First-principles data

Calculations on randomly distributed substitutional Ir on Ni sites in NiSi (space group Pnma, no. 62) (concentration 6% on the nickel sublattice, 3.1 per 100 sites overall) with PBEsol yield a closest Ir···Ir contact of 2.77 Å, a minimum Ir–Ni nearest-neighbor distance of 2.65 Å, a minimum Ir–Si nearest-neighbor distance of 2.32 Å, a closest Ni···Ni contact of 2.61 Å, a minimum Ni–Si nearest-neighbor distance of 2.20 Å and a closest Si···Si contact of 2.58 Å.